Computed values

HSE06 hybrid DFT run on In2MoSbO8 (Cmmm) (remark: not the ground state) finished: lowest Γ-point phonon frequency excluding acoustic modes (imaginary reported as negative) = 115.8 cm⁻¹
r2SCAN+SOC run on MoWTiTa (P4mm) finished: mean atomic volume = 16.3 Å³/atom
rVV10 run on AlGaSe2 (P-6m2) finished: lowest Γ-point phonon frequency excluding acoustic modes (imaginary reported as negative) = 24.72 cm⁻¹
r2SCAN+D3(BJ) run on NaGaBr3 (C2/m) finished: calculated minimum direct energy gap = 3.672 eV
SevenNet-l3i5 (machine-learned potential) run on Mo2GeSi3 (Amm2) finished: bulk modulus K = 200 GPa
rVV10 run on Zr2TiS2Se4 (C2/m), +2.25% biaxial strain in the (010) plane, other dimensions held finished: energy relative to the unstrained structure = 6.414 meV/atom, half-trace of the in-plane stress tensor (compression negative) = 1.803 GPa
AM05 run on ZnCu2Ti3 (P4/mmm) finished: calculated band-gap energy = 0.00 eV
r2SCAN meta-GGA run on AgIr2Sc3 (P4/mmm) (remark: without LO-TO splitting) finished: maximum zone-center phonon frequency (no LO-TO splitting) = 322 cm⁻¹
GGA-PBEsol run on GeTe3 (P4/mmm) finished: Voigt–Reuss–Hill shear modulus = 14.95 GPa, modulus of elasticity (Hill average) = 41.17 GPa, elastic modulus C11 = 94.58 GPa, elastic modulus C12 = 68.50 GPa, elastic modulus C13 = 13.81 GPa, elastic modulus C33 = 123.4 GPa
OFR2 run on Rh2IrV3 (C2/m) finished: formation energy per atom = -0.43 eV per atom
PET-MAD-S 1.6 (machine-learned potential) run on AgLi5H4At2 (C222) finished: lowest Γ-point phonon frequency excluding acoustic modes (imaginary reported as negative) = -149.9 cm⁻¹
PET-OMat-S (machine-learned potential) run on BeHgCd2S4 (R3m) finished: mean atomic volume = 23.3 Å³/atom